Simulation summary

r²SCAN predicts that PtMgSi (201) [Pnma, #62] (remark: perhaps lowered by a distortion) has a surface energy per unit area of 1.2 J/m^2.

r2SCAN+rVV10 gives TiLiTe2 [P-3m1, #164] a volume of 23 Å3/atom.

VASP (LDA) predicts that Tl displaced from its lattice site in AlSb at −1.6% strain has an E_d of 8.73 eV, a threshold electron energy for displacement of 534 keV, a Frenkel energy of 3.69 eV and a relaxation volume of the pair of -15.1 Å^3.

r2SCAN+rVV10 predicts that HgRu2Ba2As2 [I4/mmm, #139] has a density of 7.85 g/cm³, a decomposition energy ΔE_d (compound minus competing phases) of 36 meV per atom, a cohesive energy of the solid of 4.30 eV atom⁻¹ and a density of states at the Fermi level of 0.50 per eV per atom.